Computed values

crystal & space group & system & method & remark & result \\
\hline
BaO₄Pb₂Sr & Cmmm & - & LDA & doubtful: the gap is so narrow that the bands may be inverted & mean electron mass 0.09 m_e \\
Ni₃N (nickel nitride) & P6₃22 & - & SOGGA & - & density of states within about 0.4 eV of the Fermi level 0.698 states/eV per atom \\
Co₄Hf₂ScSi₄ & C2/m & neutral Hf monovacancy, 33-atom simulation cell, with respect to the elemental phases & HSE06 & doubtful: it includes the strain energy of another functional's geometry & defect formation energy 5.00 eV \\
Ag₂IrY₃ & P3̄m1 & (101̄0) surface, film thickness 17.1 Å & PET-OMat-S (machine-learned potential) & - & surface energy 0.92 J/m2 \\
CN₂Zr₆ & P3̄1m & neutral Zr monovacancy, calculated in a cell of 27 atoms & r2SCAN+D3(BJ) & - & density of states within about 0.4 eV of the Fermi level 0.722 states/eV per atom \\
diamond-cubic Ge & Fd-3m & Be substituting for Ge, 1 in 32 & HLE16 & - & calculated widest gap near the Fermi level 0.203 eV; calculated gap between filled and empty levels 0.000 eV \\
Cr₆MgP₄ & P6̄m2 & - & PBEsol+DMFT & - & largest lasting moment of a d shell in the paramagnet 0.663 μB; largest instantaneous moment of a d shell 2.037 μB \\
InBi (indium bismuthide) & P4/nmm & Si replacing Bi, 12.5% Si doping & HSE06 & - & density of states within about 0.4 eV of the Fermi level 0.406 states/eV per atom \\